Relaxed structures from a DFT study of a free-standing (100) film of 6 cation layers cut from polar orthorhombic (Pca21) HfO2; polar axis c, 1×2 cell, bare, doped with 1 Nb for Hf and 1 N for O per 51 Å² cell

They can include metastable forms, forms that only their symmetry keeps from distorting, and reference structures, such as a clean host or a free molecule. Many lattices were held, and may come from another functional. Learned potentials proposed many of the starting structures, and made any amorphous part.

A film (23 Hf, 1 N, 1 Nb and 47 O atoms), relaxed in r2SCAN+rVV10:
72
Lattice="5.0147 0 0 0 10.0762 0 0 0 29.3" pbc="T T F"
O 2.478 2.431 7.022
O 2.482 7.474 7.016
O 0.029 0.088 7.213
O 0.03 5.126 7.205
Hf 1.293 3.714 7.952
Hf 1.297 8.751 7.953
Hf 3.719 1.262 8.134
Hf 3.721 6.301 8.127
O 4.793 2.817 8.827
O 4.797 7.853 8.828
O 2.408 4.978 9.056
O 2.406 10.015 9.065
O 2.384 2.474 9.611
O 2.386 7.512 9.601
O 4.763 0.379 9.933
O 4.764 5.413 9.923
Hf 3.7 3.741 10.534
Hf 3.699 8.778 10.535
Hf 1.312 6.28 10.841
Hf 1.313 1.24 10.852
O 0.305 2.964 11.443
O 0.309 8.004 11.444
O 2.665 5.002 11.815
O 2.668 10.04 11.828
O 2.679 2.488 12.186
O 2.685 7.53 12.166
O 0.316 0.472 12.607
O 0.315 5.506 12.59
Hf 1.33 3.744 13.165
Hf 1.34 8.785 13.166
Hf 3.687 1.236 13.501
Hf 3.686 6.274 13.476
O 4.686 3.006 14.054
O 4.7 8.036 14.057
O 2.332 5.014 14.477
O 2.335 10.05 14.507
O 2.326 2.491 14.809
O 2.336 7.535 14.763
O 4.697 0.491 15.244
O 4.687 5.518 15.219
Hf 3.68 3.756 15.789
Hf 3.689 8.793 15.795
Hf 1.338 1.218 16.149
Hf 1.328 6.281 16.086
O 0.305 2.989 16.689
O 0.334 8.048 16.679
O 2.666 5.02 17.077
O 2.701 10.049 17.133
O 2.686 7.523 17.396
O 2.666 2.491 17.497
O 0.319 5.52 17.834
O 0.329 0.461 17.881
Hf 1.299 3.795 18.405
Hf 1.339 8.764 18.455
Hf 3.665 6.289 18.726
Hf 3.711 1.218 18.774
O 4.706 7.991 19.322
O 4.793 2.905 19.388
O 2.493 4.884 19.644
O 2.383 10.037 19.703
N 2.337 7.449 20.173
O 2.481 2.415 20.328
O 4.894 5.345 20.419
O 4.778 0.301 20.503
Hf 3.787 3.782 21.12
Hf 3.688 8.785 21.118
Nb 1.315 6.293 21.266
Hf 1.314 1.159 21.358
O 0.096 7.56 22.044
O 0.075 2.638 22.087
O 2.488 5.149 22.196
O 2.469 9.923 22.284

A film (23 Hf, 1 N, 1 Nb and 47 O atoms), relaxed in r2SCAN+rVV10:
72
Lattice="5.0147 0 0 0 10.0762 0 0 0 29.3" pbc="T T F"
O 2.473 2.458 7.025
O 2.472 7.496 7.031
O 0.021 0.111 7.213
O 0.021 5.15 7.217
Hf 1.288 3.738 7.959
Hf 1.286 8.778 7.962
Hf 3.713 1.288 8.135
Hf 3.713 6.325 8.14
O 4.79 2.838 8.835
O 4.789 7.877 8.838
O 2.4 5.001 9.068
O 2.401 10.041 9.067
O 2.38 2.499 9.611
O 2.379 7.536 9.621
O 4.76 0.397 9.93
O 4.758 5.437 9.937
Hf 3.693 3.764 10.543
Hf 3.695 8.803 10.544
Hf 1.308 1.263 10.849
Hf 1.304 6.302 10.858
O 0.299 2.983 11.451
O 0.298 8.023 11.456
O 2.658 5.025 11.83
O 2.662 10.063 11.826
O 2.675 2.514 12.179
O 2.672 7.55 12.198
O 0.31 0.487 12.597
O 0.303 5.527 12.608
Hf 1.329 3.769 13.172
Hf 1.325 8.806 13.177
Hf 3.686 1.258 13.487
Hf 3.679 6.293 13.506
O 4.688 3.022 14.063
O 4.695 8.049 14.074
O 2.324 5.035 14.503
O 2.333 10.074 14.49
O 2.328 2.518 14.784
O 2.328 7.555 14.82
O 4.696 0.491 15.22
O 4.684 5.54 15.248
Hf 3.673 3.774 15.802
Hf 3.684 8.814 15.81
Hf 1.344 1.239 16.101
Hf 1.316 6.299 16.145
O 0.3 2.992 16.685
O 0.29 8.042 16.727
O 2.659 5.029 17.12
O 2.681 10.067 17.099
O 2.661 2.5 17.447
O 2.633 7.541 17.515
O 0.322 0.464 17.811
O 0.285 5.487 17.862
Hf 1.291 3.759 18.421
Hf 1.283 8.839 18.494
Hf 3.729 1.228 18.733
Hf 3.666 6.254 18.765
O 4.706 2.957 19.349
O 4.769 7.88 19.4
O 2.369 4.962 19.7
O 2.508 9.986 19.654
O 2.348 2.43 20.2
O 2.408 7.483 20.265
N 4.938 0.28 20.437
O 4.761 5.332 20.507
Hf 3.678 3.776 21.141
Hf 3.77 8.829 21.13
Nb 1.243 1.206 21.305
Hf 1.277 6.231 21.352
O 0.077 2.577 22.058
O 0.025 7.639 22.112
O 2.384 0.022 22.223
O 2.454 4.918 22.275

A film (23 Hf, 1 N, 1 Nb and 47 O atoms), relaxed in r2SCAN+rVV10:
72
Lattice="5.0147 0 0 0 10.0762 0 0 0 29.3" pbc="T T F"
O 2.483 2.44 7.023
O 2.484 7.478 7.018
O 0.033 0.096 7.211
O 0.032 5.132 7.211
Hf 1.297 3.72 7.955
Hf 1.298 8.758 7.953
Hf 3.723 1.269 8.135
Hf 3.722 6.308 8.132
O 4.798 2.823 8.831
O 4.798 7.86 8.827
O 2.409 4.983 9.064
O 2.411 10.021 9.062
O 2.388 2.479 9.611
O 2.389 7.517 9.604
O 4.767 0.384 9.932
O 4.766 5.422 9.931
Hf 3.702 3.747 10.538
Hf 3.703 8.784 10.535
Hf 1.317 6.285 10.847
Hf 1.315 1.247 10.852
O 0.309 2.971 11.448
O 0.315 8.011 11.442
O 2.671 5.008 11.827
O 2.671 10.046 11.825
O 2.682 2.496 12.184
O 2.69 7.535 12.17
O 0.319 0.478 12.604
O 0.322 5.515 12.601
Hf 1.335 3.751 13.17
Hf 1.344 8.79 13.165
Hf 3.691 1.243 13.496
Hf 3.688 6.278 13.486
O 4.691 3.014 14.061
O 4.7 8.044 14.051
O 2.334 5.018 14.498
O 2.34 10.055 14.499
O 2.331 2.5 14.802
O 2.338 7.536 14.77
O 4.7 0.495 15.232
O 4.69 5.532 15.235
Hf 3.682 3.766 15.796
Hf 3.701 8.791 15.789
Hf 1.337 1.226 16.133
Hf 1.34 6.278 16.109
O 0.309 3.002 16.695
O 0.353 8.053 16.669
O 2.679 5.017 17.121
O 2.705 10.055 17.111
O 2.708 7.523 17.402
O 2.663 2.501 17.475
O 0.327 0.463 17.852
O 0.32 5.527 17.856
Hf 1.304 3.793 18.424
Hf 1.365 8.776 18.434
Hf 3.714 1.237 18.732
Hf 3.677 6.298 18.77
O 4.731 8.013 19.299
O 4.783 2.899 19.371
O 2.345 0.032 19.657
O 2.387 4.982 19.712
N 2.404 7.556 20.203
O 2.434 2.457 20.279
O 4.748 0.28 20.469
O 4.814 5.352 20.464
Nb 3.681 8.766 21.064
Hf 3.77 3.765 21.159
Hf 1.306 1.144 21.294
Hf 1.374 6.193 21.301
O 4.905 7.707 21.98
O 0.075 2.566 22.07
O 2.532 9.865 22.195
O 2.544 4.953 22.282

A film (23 Hf, 1 N, 1 Nb and 47 O atoms), relaxed in r2SCAN+rVV10:
72
Lattice="5.0147 0 0 0 10.0762 0 0 0 29.4" pbc="T T F"
O 4.844 1.124 6.985
O 4.844 6.162 6.983
O 2.304 3.446 7.217
O 2.305 8.485 7.217
Hf 1.084 4.927 7.891
Hf 1.085 9.966 7.892
Hf 3.626 2.263 8.132
Hf 3.627 7.301 8.131
O 4.859 3.706 8.745
O 4.86 8.745 8.745
O 2.533 0.721 9.057
O 2.534 5.759 9.054
O 0.045 1.08 9.601
O 0.045 6.118 9.597
O 2.73 3.094 9.97
O 2.732 8.132 9.969
Hf 3.941 4.653 10.501
Hf 3.941 9.691 10.503
Hf 1.442 1.873 10.884
Hf 1.441 6.912 10.881
O 0.211 3.41 11.392
O 0.214 8.451 11.39
O 2.499 0.316 11.829
O 2.498 5.355 11.825
O 4.982 0.754 12.223
O 4.982 5.793 12.214
O 2.271 2.699 12.68
O 2.266 7.736 12.678
Hf 1.043 4.266 13.162
Hf 1.045 9.306 13.167
Hf 3.554 1.448 13.573
Hf 3.557 6.489 13.565
O 4.771 8.056 14.046
O 4.781 3.005 14.056
O 2.49 4.944 14.52
O 2.486 9.981 14.527
O 0.006 0.357 14.886
O 0.009 5.391 14.864
O 2.729 2.285 15.359
O 2.739 7.323 15.353
Hf 3.956 3.847 15.831
Hf 3.949 8.892 15.833
Hf 1.454 6.065 16.226
Hf 1.44 1.045 16.253
O 0.227 7.638 16.712
O 0.205 2.594 16.756
O 2.521 4.537 17.173
O 2.516 9.581 17.187
O 5.011 4.984 17.535
O 4.998 10.013 17.587
O 2.264 1.879 18.034
O 2.262 6.908 18.015
Hf 1.053 8.452 18.502
Hf 1.044 3.448 18.553
Hf 3.552 0.642 18.905
Hf 3.602 5.663 18.874
O 4.721 7.297 19.421
O 4.783 2.17 19.463
O 2.543 4.172 19.763
O 2.446 9.234 19.815
N 0.04 4.604 20.332
O 4.955 9.619 20.395
O 2.595 6.618 20.638
O 2.631 1.595 20.665
Hf 3.889 3.065 21.224
Hf 3.825 8.094 21.244
Nb 1.338 5.439 21.434
Hf 1.376 0.406 21.528
O 0.136 1.854 22.206
O 0.193 6.827 22.156
O 2.45 4.23 22.35
O 2.62 9.196 22.417

A film (23 Hf, 1 N, 1 Nb and 47 O atoms), relaxed in r2SCAN+rVV10:
72
Lattice="5.0147 0 0 0 10.0762 0 0 0 29.2" pbc="T T F"
O 2.471 2.423 6.979
O 2.474 7.465 6.975
O 0.02 0.078 7.169
O 0.021 5.117 7.163
Hf 1.285 3.705 7.909
Hf 1.287 8.743 7.911
Hf 3.711 1.253 8.09
Hf 3.712 6.292 8.086
O 4.786 2.806 8.784
O 4.789 7.842 8.787
O 2.4 4.967 9.013
O 2.399 10.005 9.021
O 2.376 2.463 9.568
O 2.378 7.502 9.561
O 4.756 0.366 9.889
O 4.758 5.401 9.881
Hf 3.694 3.728 10.491
Hf 3.692 8.767 10.493
Hf 1.306 1.229 10.809
Hf 1.306 6.267 10.799
O 0.298 2.951 11.403
O 0.298 7.988 11.405
O 2.658 4.989 11.768
O 2.659 10.027 11.783
O 2.675 2.476 12.143
O 2.677 7.517 12.128
O 0.305 0.457 12.561
O 0.308 5.49 12.551
Hf 1.327 3.732 13.123
Hf 1.331 8.773 13.123
Hf 3.684 6.261 13.435
Hf 3.68 1.221 13.458
O 4.69 2.987 14.024
O 4.696 8.019 14.024
O 2.331 5.006 14.423
O 2.326 10.037 14.458
O 2.326 7.52 14.724
O 2.32 2.486 14.763
O 4.683 0.479 15.197
O 4.674 5.512 15.198
Hf 3.675 3.746 15.753
Hf 3.684 8.765 15.762
Hf 1.32 1.218 16.086
Hf 1.336 6.281 16.05
O 0.354 8.053 16.646
O 0.281 2.971 16.692
O 2.553 4.93 17.014
O 2.679 10.041 17.065
O 2.636 2.467 17.446
N 2.737 7.459 17.441
O 0.308 0.414 17.802
O 0.178 5.483 17.804
Hf 1.308 3.768 18.42
Hf 1.358 8.778 18.396
Nb 3.684 6.353 18.631
Hf 3.714 1.216 18.677
O 4.78 2.842 19.338
O 4.816 7.816 19.347
O 2.501 5.08 19.543
O 2.416 10.05 19.639
O 2.381 2.529 20.165
O 2.429 7.534 20.187
O 4.839 0.244 20.398
O 4.941 5.232 20.419
Hf 3.771 3.775 21.101
Hf 3.724 8.84 21.142
Hf 1.304 1.212 21.262
Hf 1.307 6.271 21.297
O 0.015 2.561 22.052
O 0.022 7.643 22.061
O 2.521 4.977 22.172
O 2.491 10.02 22.225

A film (23 Hf, 1 N, 1 Nb and 47 O atoms), relaxed in r2SCAN+rVV10:
72
Lattice="5.0147 0 0 0 10.0762 0 0 0 29.3" pbc="T T F"
O 2.454 2.472 7.021
O 2.451 7.505 7.017
O 0.003 0.125 7.206
O 0.001 5.161 7.209
Hf 1.268 3.751 7.954
Hf 1.267 8.788 7.95
Hf 3.694 1.299 8.13
Hf 3.692 6.337 8.129
O 4.77 2.851 8.83
O 4.765 7.892 8.823
O 2.379 5.015 9.064
O 2.381 10.052 9.057
O 2.361 2.511 9.608
O 2.354 7.55 9.602
O 4.738 0.412 9.927
O 4.736 5.451 9.928
Hf 3.675 3.777 10.536
Hf 3.669 8.815 10.532
Hf 1.284 1.279 10.847
Hf 1.289 6.313 10.844
O 0.282 3.004 11.446
O 0.276 8.035 11.439
O 2.643 5.038 11.825
O 2.636 10.075 11.819
O 2.655 2.527 12.182
O 2.652 7.562 12.17
O 0.284 0.505 12.594
O 0.292 5.545 12.599
Hf 1.312 3.787 13.168
Hf 1.297 8.814 13.158
Hf 3.661 1.268 13.49
Hf 3.662 6.309 13.488
O 4.677 3.035 14.06
O 4.648 8.082 14.05
O 2.295 0.009 14.486
O 2.313 5.047 14.502
O 2.317 2.534 14.796
O 2.281 7.564 14.768
O 4.657 0.519 15.226
O 4.67 5.568 15.233
Hf 3.671 3.799 15.795
Hf 3.624 8.815 15.788
Hf 1.3 1.267 16.092
Hf 1.33 6.311 16.14
O 0.282 2.995 16.685
O 0.287 8.092 16.665
O 2.661 0.045 17.082
O 2.661 5.035 17.12
O 2.646 2.511 17.485
N 2.614 7.604 17.531
O 0.301 0.409 17.826
O 0.267 5.472 17.823
Nb 1.325 8.777 18.342
Hf 1.273 3.777 18.423
Hf 3.67 1.189 18.736
Hf 3.67 6.252 18.763
O 4.973 7.883 19.343
O 4.787 2.83 19.361
O 2.362 9.892 19.62
O 2.403 4.925 19.688
O 2.452 2.352 20.245
O 4.766 0.28 20.441
O 2.613 7.358 20.37
O 4.833 5.277 20.464
Hf 3.752 3.72 21.148
Hf 3.781 8.78 21.206
Hf 1.284 1.149 21.329
Hf 1.348 6.156 21.354
O 0.063 2.559 22.094
O 0.126 7.623 22.088
O 2.502 9.951 22.248
O 2.504 4.85 22.283

A film (23 Hf, 1 N, 1 Nb and 47 O atoms), relaxed in r2SCAN+rVV10:
72
Lattice="5.0147 0 0 0 10.0762 0 0 0 29.2" pbc="T T F"
O 2.487 2.437 6.979
O 2.491 7.48 6.976
O 0.036 0.092 7.167
O 0.037 5.131 7.159
Hf 1.3 3.72 7.908
Hf 1.304 8.758 7.91
Hf 3.728 1.268 8.09
Hf 3.73 6.307 8.084
O 4.803 2.821 8.785
O 4.809 7.855 8.789
O 2.417 4.982 9.01
O 2.416 10.02 9.02
O 2.394 2.479 9.57
O 2.399 7.517 9.564
O 4.774 0.38 9.887
O 4.776 5.414 9.877
Hf 3.709 3.746 10.492
Hf 3.71 8.785 10.495
Hf 1.32 1.245 10.808
Hf 1.318 6.285 10.798
O 0.308 2.961 11.406
O 0.314 8.006 11.407
O 2.672 5.009 11.767
O 2.677 10.047 11.781
O 2.685 2.497 12.147
O 2.69 7.537 12.136
O 0.317 5.502 12.542
O 0.322 0.469 12.562
Hf 1.338 3.75 13.128
Hf 1.349 8.791 13.128
Hf 3.693 6.273 13.435
Hf 3.697 1.246 13.454
O 4.706 2.998 14.028
O 4.725 8.024 14.026
O 2.343 5.018 14.426
O 2.352 10.054 14.457
O 2.344 2.495 14.773
O 2.362 7.54 14.754
O 4.708 0.483 15.192
O 4.703 5.503 15.161
Hf 3.7 3.757 15.769
Hf 3.713 8.801 15.755
Hf 1.319 6.276 16.049
Hf 1.348 1.215 16.097
O 0.364 8.069 16.645
O 0.309 2.953 16.679
O 2.608 4.997 17.014
O 2.68 10.017 17.081
O 2.677 2.482 17.436
O 2.713 7.488 17.442
O 0.308 0.417 17.817
N 0.196 5.497 17.804
Hf 1.321 3.777 18.404
Hf 1.322 8.769 18.428
Nb 3.786 6.248 18.636
Hf 3.718 1.23 18.709
O 4.669 7.916 19.304
O 4.821 2.848 19.369
O 2.368 0 19.629
O 2.534 5.024 19.557
O 2.415 2.513 20.193
O 2.263 7.591 20.208
O 4.778 0.277 20.426
O 4.873 5.333 20.42
Hf 3.729 3.821 21.112
Hf 3.631 8.867 21.125
Hf 1.249 1.26 21.266
Hf 1.244 6.323 21.357
O 0.003 2.635 22.07
O 4.926 7.665 22.073
O 2.479 5.01 22.192
O 2.414 10.051 22.224

A film (23 Hf, 1 N, 1 Nb and 47 O atoms), relaxed in r2SCAN+rVV10:
72
Lattice="5.0147 0 0 0 10.0762 0 0 0 29.4" pbc="T T F"
O 4.863 1.063 6.994
O 4.865 6.105 6.995
O 2.322 3.387 7.225
O 2.325 8.427 7.227
Hf 1.103 4.868 7.901
Hf 1.102 9.905 7.903
Hf 3.644 2.203 8.14
Hf 3.645 7.242 8.142
O 4.877 3.646 8.752
O 4.881 8.682 8.76
O 2.551 0.661 9.067
O 2.554 5.699 9.064
O 0.062 1.019 9.606
O 0.065 6.057 9.609
O 2.747 3.035 9.976
O 2.747 8.073 9.979
Hf 3.956 4.594 10.51
Hf 3.959 9.631 10.514
Hf 1.458 1.813 10.889
Hf 1.46 6.851 10.895
O 0.23 3.351 11.395
O 0.226 8.384 11.408
O 2.514 0.255 11.838
O 2.516 5.295 11.835
O 4.997 0.693 12.222
O 5 5.732 12.23
O 2.284 2.637 12.683
O 2.295 7.679 12.689
Hf 1.06 4.203 13.167
Hf 1.062 9.245 13.174
Hf 3.567 1.384 13.576
Hf 3.579 6.434 13.584
O 4.784 2.952 14.048
O 4.817 7.978 14.077
O 2.506 4.882 14.529
O 2.51 9.91 14.541
O 0.028 0.298 14.862
O 0.026 5.32 14.884
O 2.743 2.222 15.357
O 2.765 7.255 15.375
Hf 3.962 3.777 15.829
Hf 3.988 8.842 15.856
Hf 1.472 5.999 16.227
Hf 1.454 0.946 16.253
O 0.241 2.54 16.72
O 0.23 7.528 16.739
O 2.549 4.508 17.198
O 2.534 9.494 17.188
O 0.007 4.92 17.59
N 0.036 9.881 17.623
O 2.303 1.838 18.003
O 2.257 6.912 18.018
Hf 1.039 3.34 18.513
Nb 0.981 8.437 18.466
Hf 3.55 0.552 18.899
Hf 3.548 5.631 18.874
O 4.754 2.143 19.442
O 4.779 7.259 19.387
O 2.423 4.176 19.792
O 2.305 9.181 19.761
O 4.937 4.544 20.339
O 4.851 9.591 20.423
O 2.659 6.562 20.64
O 2.609 1.528 20.663
Hf 3.842 2.985 21.253
Hf 3.831 8.022 21.298
Hf 1.336 0.341 21.512
Hf 1.389 5.356 21.486
O 0.149 1.828 22.201
O 0.167 6.846 22.164
O 2.62 4.119 22.406
O 2.582 9.149 22.403

A film (23 Hf, 1 N, 1 Nb and 47 O atoms), relaxed in r2SCAN+rVV10:
72
Lattice="5.0147 0 0 0 10.0762 0 0 0 29.3" pbc="T T F"
O 2.5 2.474 7.017
O 2.501 7.514 7.014
O 0.05 0.129 7.205
O 0.048 5.167 7.207
Hf 1.317 8.794 7.949
Hf 1.314 3.754 7.95
Hf 3.741 1.304 8.128
Hf 3.738 6.343 8.127
O 4.814 2.858 8.826
O 4.816 7.894 8.823
O 2.426 5.019 9.058
O 2.43 10.056 9.056
O 2.403 2.517 9.605
O 2.405 7.551 9.6
O 4.787 0.416 9.922
O 4.781 5.459 9.927
Hf 3.714 3.787 10.533
Hf 3.729 8.813 10.527
Hf 1.333 1.28 10.843
Hf 1.331 6.319 10.847
O 0.317 3.004 11.444
O 0.341 8.048 11.442
O 2.7 0.005 11.812
O 2.68 5.041 11.826
O 2.692 2.536 12.176
O 2.724 7.566 12.16
O 0.348 0.51 12.592
O 0.332 5.558 12.602
Hf 1.344 3.793 13.163
Hf 1.385 8.812 13.162
Hf 3.714 1.273 13.456
Hf 3.689 6.326 13.515
O 4.726 3 14.06
O 4.722 8.102 14.057
O 2.351 0.046 14.463
O 2.347 5.043 14.501
O 2.351 2.53 14.792
N 2.39 7.622 14.867
O 4.692 0.437 15.208
O 4.728 5.503 15.21
Nb 3.656 8.776 15.729
Hf 3.71 3.773 15.784
Hf 1.345 1.222 16.074
Hf 1.353 6.268 16.123
O 0.307 2.953 16.68
O 0.128 7.99 16.689
O 2.684 9.967 17.027
O 2.672 4.98 17.112
O 2.656 2.429 17.46
O 2.523 7.468 17.573
O 0.321 0.446 17.805
O 0.272 5.436 17.841
Hf 1.299 3.731 18.42
Hf 1.248 8.805 18.46
Hf 3.712 1.2 18.737
Hf 3.669 6.218 18.766
O 4.774 2.849 19.365
O 4.758 7.871 19.373
O 2.421 9.97 19.643
O 2.367 4.938 19.692
O 2.421 2.398 20.221
O 2.425 7.433 20.31
O 4.841 0.22 20.41
O 4.776 5.294 20.477
Hf 3.713 3.733 21.163
Hf 3.735 8.769 21.165
Hf 1.296 1.156 21.326
Hf 1.288 6.172 21.364
O 0.022 2.544 22.077
O 0.037 7.603 22.103
O 2.467 4.872 22.286
O 2.503 9.971 22.251

A film (23 Hf, 1 N, 1 Nb and 47 O atoms), relaxed in r2SCAN+rVV10:
72
Lattice="5.0147 0 0 0 10.0762 0 0 0 29.3" pbc="T T F"
O 2.462 2.428 7.044
O 2.449 7.477 7.023
O 0.01 0.088 7.207
O 5.013 5.118 7.194
Hf 1.267 3.72 7.948
Hf 1.267 8.759 7.963
Hf 3.707 1.258 8.147
Hf 3.693 6.302 8.12
O 4.797 2.802 8.84
O 4.776 7.841 8.835
O 2.385 4.974 9.047
O 2.407 10.001 9.064
O 2.367 7.502 9.612
O 2.403 2.456 9.658
O 4.779 0.338 9.92
O 4.745 5.403 9.907
Hf 3.7 3.75 10.548
Hf 3.676 8.772 10.547
Hf 1.283 6.275 10.834
Hf 1.274 1.244 10.869
O 0.253 2.918 11.453
O 0.264 7.958 11.462
O 2.617 4.999 11.797
O 2.679 10.074 11.832
O 2.645 7.523 12.181
O 2.617 2.547 12.287
O 0.303 0.428 12.597
O 0.259 5.394 12.576
Nb 1.36 3.796 13.241
Hf 1.311 8.764 13.188
Hf 3.684 1.204 13.503
Hf 3.641 6.241 13.497
O 4.826 2.985 14.059
O 4.683 8.006 14.06
N 2.257 4.933 14.457
O 2.341 10.015 14.489
O 2.434 2.411 14.845
O 2.321 7.511 14.797
O 4.706 0.451 15.217
O 4.641 5.539 15.242
Hf 3.673 3.761 15.82
Hf 3.685 8.759 15.801
Hf 1.335 1.204 16.135
Hf 1.326 6.226 16.114
O 0.318 2.965 16.684
O 0.316 8.009 16.688
O 2.675 4.981 17.133
O 2.683 10.022 17.109
O 2.655 2.458 17.498
O 2.666 7.49 17.463
O 0.304 0.419 17.848
O 0.295 5.45 17.841
Hf 1.309 8.766 18.438
Hf 1.301 3.733 18.456
Hf 3.694 1.191 18.763
Hf 3.693 6.231 18.759
O 4.76 2.861 19.371
O 4.762 7.904 19.361
O 2.381 4.963 19.692
O 2.378 9.999 19.685
O 2.406 2.426 20.249
O 2.404 7.465 20.228
O 4.788 0.268 20.469
O 4.795 5.301 20.461
Hf 3.718 3.751 21.169
Hf 3.715 8.789 21.16
Hf 1.289 1.161 21.346
Hf 1.293 6.202 21.339
O 0.028 2.577 22.091
O 0.025 7.613 22.081
O 2.481 4.928 22.277
O 2.475 9.954 22.275

A film (23 Hf, 1 N, 1 Nb and 47 O atoms), relaxed in r2SCAN+rVV10:
72
Lattice="5.0147 0 0 0 10.0762 0 0 0 29.3" pbc="T T F"
O 2.473 2.402 7.021
O 2.51 7.483 7.024
O 0.03 0.063 7.225
O 0.045 5.116 7.182
Hf 1.295 3.7 7.943
Hf 1.313 8.745 7.963
Hf 3.721 1.253 8.139
Hf 3.741 6.286 8.118
O 4.789 2.809 8.82
O 4.847 7.813 8.856
O 2.43 4.961 9.013
O 2.416 10.003 9.086
O 2.382 2.461 9.618
O 2.436 7.494 9.624
O 4.771 0.374 9.934
O 4.786 5.372 9.895
Hf 3.702 3.73 10.537
Hf 3.732 8.776 10.546
Hf 1.289 6.284 10.821
Hf 1.329 1.212 10.865
O 0.376 8.055 11.438
O 0.294 2.919 11.458
O 2.576 4.968 11.755
O 2.68 10.002 11.845
O 2.685 2.469 12.189
O 2.741 7.481 12.223
O 0.326 0.442 12.618
N 0.177 5.52 12.606
Hf 1.333 3.742 13.148
Hf 1.358 8.758 13.194
Hf 3.711 1.236 13.498
Nb 3.772 6.254 13.459
O 4.724 2.969 14.093
O 4.661 8.002 14.055
O 2.405 5.039 14.42
O 2.342 10.072 14.495
O 2.34 2.517 14.808
O 2.277 7.579 14.832
O 4.708 0.448 15.236
O 4.689 5.546 15.248
Hf 3.689 3.768 15.798
Hf 3.66 8.8 15.813
Hf 1.327 1.246 16.116
Hf 1.324 6.301 16.136
O 0.303 2.995 16.703
O 0.278 8.027 16.721
O 2.656 5.023 17.09
O 2.663 10.063 17.112
O 2.662 2.501 17.474
O 2.641 7.538 17.491
O 0.295 0.465 17.85
O 0.286 5.489 17.85
Hf 1.305 3.776 18.445
Hf 1.293 8.825 18.459
Hf 3.693 1.244 18.761
Hf 3.694 6.282 18.763
O 4.762 2.91 19.375
O 4.757 7.946 19.383
O 2.379 5.013 19.679
O 2.382 10.05 19.689
O 2.401 2.479 20.236
O 2.4 7.517 20.249
O 4.793 0.31 20.468
O 4.786 5.355 20.471
Hf 3.712 3.802 21.166
Hf 3.711 8.841 21.174
Hf 1.285 1.219 21.344
Hf 1.282 6.256 21.348
O 0.018 2.626 22.092
O 0.019 7.664 22.099
O 2.468 4.97 22.273
O 2.472 10.017 22.279

A film (23 Hf, 1 N, 1 Nb and 47 O atoms), relaxed in r2SCAN+rVV10:
72
Lattice="5.0147 0 0 0 10.0762 0 0 0 29.4" pbc="T T F"
O 2.609 1.64 6.989
O 2.615 6.678 7
O 0.143 4.361 7.212
O 0.137 9.391 7.23
Hf 1.36 2.884 7.895
Hf 1.362 7.916 7.903
Hf 3.831 0.508 8.137
Hf 3.84 5.54 8.139
O 2.608 4.097 8.75
O 2.598 9.139 8.754
O 4.927 2.046 9.05
O 4.938 7.078 9.066
O 2.403 1.686 9.604
O 2.418 6.722 9.628
O 4.753 4.691 9.958
O 4.717 9.762 9.989
Hf 3.53 3.146 10.507
Hf 3.516 8.203 10.516
Hf 1.024 0.882 10.892
Hf 0.998 5.926 10.886
O 2.258 4.407 11.389
O 2.215 9.414 11.396
O 4.959 2.411 11.837
O 4.953 7.488 11.822
O 2.483 2.011 12.216
O 2.431 7.093 12.289
O 0.236 0.038 12.727
O 0.179 5.09 12.655
Hf 1.428 3.557 13.167
Nb 1.398 8.557 13.246
Hf 3.92 1.327 13.565
Hf 3.957 6.388 13.58
O 2.712 4.796 14.045
O 2.665 9.787 14.008
O 4.997 2.86 14.503
N 0.081 7.955 14.488
O 2.464 2.4 14.856
O 2.54 7.428 14.894
O 4.772 5.508 15.338
O 4.679 0.531 15.364
Hf 3.535 3.959 15.819
Hf 3.569 8.971 15.846
Hf 1.02 1.731 16.231
Hf 1.032 6.791 16.213
O 2.215 0.14 16.68
O 2.256 5.205 16.707
O 4.964 3.264 17.17
O 4.966 8.301 17.202
O 2.48 2.817 17.555
O 2.487 7.86 17.57
O 0.204 0.886 18.007
O 0.198 5.921 17.992
Hf 1.428 4.389 18.497
Hf 1.431 9.42 18.51
Hf 3.929 2.133 18.888
Hf 3.932 7.16 18.896
O 2.731 0.56 19.408
O 2.72 5.6 19.42
O 0.039 3.594 19.791
O 0.039 8.628 19.801
O 2.529 3.225 20.332
O 2.526 8.268 20.339
O 4.849 1.182 20.644
O 4.85 6.216 20.647
Hf 3.617 4.772 21.258
Hf 3.621 9.811 21.257
Hf 1.075 2.402 21.496
Hf 1.074 7.44 21.502
O 2.294 0.917 22.165
O 2.294 5.955 22.172
O 4.835 3.635 22.406
O 4.834 8.674 22.411
